Computed values

MACE-MPA-0+D3(BJ) (machine-learned potential) predicts that W3MoS7Se [P3m1] (+2% biaxial strain in the (0001) plane, other dimensions held) has a strain energy E_s of 13.39 meV atom⁻¹ and an average of the two in-plane principal stresses (tension taken as positive) of 5.620 GPa.
PET-OMat-S (machine-learned potential) predicts that post-perovskite calcium iridate (under biaxial strain of +1% in the (001) plane, other dimensions fixed) has a strain energy E_s of 2.817 meV atom⁻¹ and an average of the two in-plane principal stresses (tension taken as positive) of 3.765 GPa.
r2SCAN gives tetragonal Ti2PbSrO6 [P4/mmm, #123] ((001) plane strained biaxially by -1%) a strain energy E_s of 2.865 meV atom⁻¹ and an average of the two in-plane principal stresses (tension taken as positive) of -3.886 GPa.
PBE predicts that tetragonal ordered Ba0.5Sr0.5Hf0.5Ti0.5O3 [P4/nmm, #129] ((001) plane strained biaxially by -1.5%) has a strain energy E_s of 6.923 meV atom⁻¹ and an average of the two in-plane principal stresses (tension taken as positive) of -5.595 GPa.
CHGNet 0.3.0+D3(BJ) (machine-learned potential) gives MgAgP [Pnma] (+3% biaxial strain in the (001) plane) a strain energy E_s of 5.761 meV atom⁻¹ and an average of the two in-plane principal stresses (tension taken as positive) of 2.399 GPa.
PBEsol predicts that tetragonal AlPO4 (aluminum phosphate) [I-4, #82] ((001) plane strained biaxially by -1%) has a strain energy E_s of 0.353 meV atom⁻¹ and an average of the two in-plane principal stresses (tension taken as positive) of -0.325 GPa.
PET-MAD-S 1.6+D3(BJ) (machine-learned potential) predicts that cubic ordered Al0.75Sc0.25N [P-43m, #215] (ε_[110] = +1.6%, uniaxial) has a strain energy E_s of 2.116 meV atom⁻¹ and a uniaxial stress (tension positive) of 3.745 GPa.
PBE predicts that trigonal ordered MgSe0.25Te0.75 [P3m1, #156] ((0001) plane strained biaxially by -0.5%) has a strain energy E_s of 0.328 meV atom⁻¹ and an average of the two in-plane principal stresses (tension taken as positive) of -0.315 GPa.
r2SCAN gives tetragonal AgLiBaGeSe4 [I-4, #82] (ε_[001] = +2%, uniaxial) a strain energy E_s of 0.949 meV atom⁻¹ and a uniaxial stress (tension positive) of 0.557 GPa.
PBE gives Ni2Al5 [I4/mmm] (+2.4% uniaxial strain along [110], other dimensions held) (remark: doubtful) a strain energy E_s of 4.162 meV atom⁻¹.
GFN1-xTB (tight binding) predicts that rhombohedral ordered Sn0.25Si0.25Ge0.5 [R3m, #160] ((0001) plane strained biaxially by +2.4%) has a strain energy E_s of 10.05 meV atom⁻¹ and an average of the two in-plane principal stresses (tension taken as positive) of 2.571 GPa.
CHGNet 0.3.0 (machine-learned potential) predicts that AlCu [R-3m] (-0.5% biaxial strain in the (10-10) plane) has a strain energy E_s of 0.268 meV atom⁻¹ and an average of the two in-plane principal stresses (tension taken as positive) of -0.572 GPa.
MACE-MPA-0 (machine-learned potential) gives orthorhombic ordered Ba0.5Sr0.5RuO3 [Imm2, #44] (under biaxial strain of +2.4% in the (001) plane, other dimensions fixed) a strain energy E_s of 15.56 meV atom⁻¹ and an average of the two in-plane principal stresses (tension taken as positive) of 7.507 GPa.
PET-OMat-S (machine-learned potential) predicts that Hf3VCN3 [Amm2] (+3% shear strain between [010] and [001]) has a strain energy E_s of 4.395 meV atom⁻¹ and a shearing stress of 4.171 GPa.
MACE-MPA-0 (machine-learned potential) predicts that ZrO2 [Pca21] (+2.25% uniaxial strain along [001], other dimensions held) has a strain energy E_s of 6.884 meV atom⁻¹ and a uniaxial stress (tension positive) of 8.188 GPa.
SevenNet-l3i5 (machine-learned potential) gives tetragonal ordered Hf0.5Zr0.5GeO4 [I-4, #82] ((100) plane strained biaxially by +1.5%) a strain energy E_s of 4.867 meV atom⁻¹ and an average of the two in-plane principal stresses (tension taken as positive) of 4.797 GPa.
SevenNet-0 (machine-learned potential) gives trigonal Al2GaN3 [P3m1, #156] (ε_[0001] = +3%, uniaxial) a strain energy E_s of 10.57 meV atom⁻¹ and a uniaxial stress (tension positive) of 10.26 GPa.
LDA predicts that a sheet of GeSe (-2% biaxial strain in its plane) has a strain energy E_s of 8.173 meV atom⁻¹ and an average in-plane stress σ_2D (+ tensile, − compressive) of -1.780 N/m.
PBEsol predicts that orthorhombic ZnK4P2 [C2221, #20] (under biaxial strain of +4.5% in the (001) plane, other dimensions fixed) has a strain energy E_s of 13.78 meV atom⁻¹ and an average of the two in-plane principal stresses (tension taken as positive) of 1.730 GPa.
PBEsol gives orthorhombic ordered Hf0.75Ti0.25O2 [Immm, #71] (uniaxial [100] strain of +3%, laterally clamped) (remark: doubtful) a strain energy E_s of 14.95 meV atom⁻¹.
PET-MAD-S 1.6 (machine-learned potential) gives ZrTiSe4 [I-4m2] (+3% uniaxial strain along [100], other dimensions held) a strain energy E_s of 11.50 meV atom⁻¹ and a uniaxial stress (tension positive) of 4.743 GPa.
LDA predicts that tetragonal ZnCd6S7 [I-4m2, #119] (under biaxial strain of -3% in the (110) plane, other dimensions fixed) (remark: doubtful) has a strain energy E_s of 22.13 meV atom⁻¹.
MACE-MPA-0 (machine-learned potential) predicts that cubic Mn3Ga [Fm-3m] (+1.5% uniaxial strain along [110]) has a strain energy E_s of 1.258 meV atom⁻¹ and a uniaxial stress (tension positive) of 2.257 GPa.
PET-OMat-S (machine-learned potential) predicts that anatase titanium dioxide (ε_[001] = -2.25%, uniaxial) has a strain energy E_s of 2.137 meV atom⁻¹ and a uniaxial stress (tension positive) of -2.587 GPa.
MACE-MPA-0+D3(BJ) (machine-learned potential) predicts that trigonal ordered Ga0.75Al0.25As [P3m1, #156] (ε_[0001] = -1.5%, uniaxial) has a strain energy E_s of 2.333 meV atom⁻¹ and a uniaxial stress (tension positive) of -2.179 GPa.
PBE gives a sheet of SnZrTe4 (biaxially strained in plane by +1.6%) a strain energy E_s of 4.109 meV atom⁻¹ and an average in-plane stress σ_2D (+ tensile, − compressive) of 0.797 N/m.
AM05 predicts that trigonal ordered Ge0.25Si0.75O2 [P3, #143] ((0001) plane strained biaxially by -1.2%) has a strain energy E_s of 1.069 meV atom⁻¹ and an average of the two in-plane principal stresses (tension taken as positive) of -0.962 GPa.
MACE-MPA-0 (machine-learned potential) gives rhombohedral Sn2CGe [R3m, #160] (ε_[1-100] = +2%, uniaxial) a strain energy E_s of 1.866 meV atom⁻¹ and a uniaxial stress (tension positive) of 1.362 GPa.
PBEsol predicts that Cu2InGaO4 [C2/m] (-1% uniaxial strain along [001]) has a strain energy E_s of 0.702 meV atom⁻¹ and a uniaxial stress (tension positive) of -1.724 GPa.
PBEsol gives monoclinic ordered Sn0.5GeSi1.5N4 [C2, #5] (under biaxial strain of +2% in the (001) plane, other dimensions fixed) a strain energy E_s of 13.03 meV atom⁻¹ and an average of the two in-plane principal stresses (tension taken as positive) of 9.388 GPa.
AM05 predicts that ZnSiN2 [P3m1] (+1.2% biaxial strain in the (0001) plane) has a strain energy E_s of 3.168 meV atom⁻¹ and an average of the two in-plane principal stresses (tension taken as positive) of 4.585 GPa.
PET-OMAD-S (machine-learned potential) predicts that rhombohedral ordered AlP0.5As0.5 [R3m, #160] (ε_[0001] = -1.5%, uniaxial) has a strain energy E_s of 1.828 meV atom⁻¹ and a uniaxial stress (tension positive) of -1.823 GPa.